Simulation summary

With r2SCAN-D4/SMD//B3LYP-D4 with 12 explicit outer waters, we obtain for the reaction of [Ce(H2O)8]³⁺ with C3H6NO2⁻ in water to give [Ce(C3H6NO2)(H2O)7]²⁺ and H2O (ligand, in any protonation state: L-alaninate) (remark: the same calculation in ωB97M-V/SMD missed its lab check; the method's mean absolute error on like measurements is 2.9 log units; Ce's f orbital was held fixed, which can move it by several kJ/mol) a log stability constant (log₁₀ K) at 25 °C of 1.9.